Calculated properties

We ran r2SCAN on Cd3Se2Te (Cmc21) (-1.2% uniaxial strain along [100]) and found that its frequency of the lowest Γ-point optical mode (negative values denote imaginary frequencies) is 31.42 cm^-1.
When trigonal InGaNSb (P3m1) is calculated with PBEsol, the frequency of the lowest Γ-point optical mode (negative values denote imaginary frequencies) is 51.85 cm^-1.
We ran PET-MAD-S 1.6 (machine-learned potential) on Al2AsSb (R3m) and found that its frequency of the lowest Γ-point optical mode (negative values denote imaginary frequencies) is 62.05 cm^-1.
We ran PBE on a sheet of GaS (+3.6% biaxial strain in its plane) and found that its frequency of the lowest Γ-point optical mode (negative values denote imaginary frequencies) is 67.86 cm^-1.
When Sr2ZrSnO6 (Fm-3m) is calculated with PET-OMat-S (machine-learned potential), the frequency of the lowest Γ-point optical mode (negative values denote imaginary frequencies) is -158.1 cm^-1.
When trigonal Cd6SeS2Te3 (P31m) is calculated with Stillinger-Weber (force field), the frequency of the lowest Γ-point optical mode (negative values denote imaginary frequencies) is 68.35 cm^-1.
When rock-salt ZrN (Fm-3m) (+0.75% uniaxial strain along [001]) is calculated with PBEsol, the frequency of the lowest Γ-point optical mode (negative values denote imaginary frequencies) is 480.1 cm^-1.
When trigonal silver gold iodide (AgAuI2) (P3m1) is calculated with PET-OMat-S+D3(BJ) (machine-learned potential), the frequency of the lowest Γ-point optical mode (negative values denote imaginary frequencies) is -43.40 cm^-1.
When hexagonal lithium iodide (LiI) (P6_3mc) is calculated with vdW-DF-cx, the frequency of the lowest Γ-point optical mode (negative values denote imaginary frequencies) is 24.71 cm^-1.
When tetragonal calcium zinc oxide (CaZnO2) (P-4m2) is calculated with rigid-ion Morse (force field), the frequency of the lowest Γ-point optical mode (negative values denote imaginary frequencies) is 73.24 cm^-1.
When tetragonal ordered Sc0.6In0.4N (I4/mmm) (biaxially strained by +0.5% in the (001) plane) is calculated with PET-MAD-S 1.6 (machine-learned potential), the frequency of the lowest Γ-point optical mode (negative values denote imaginary frequencies) is 113.7 cm^-1.
When monoclinic Ir2Co3Ni intermetallic (C2/m) is calculated with SevenNet-0 (machine-learned potential), the frequency of the lowest Γ-point optical mode (negative values denote imaginary frequencies) is 94.75 cm^-1.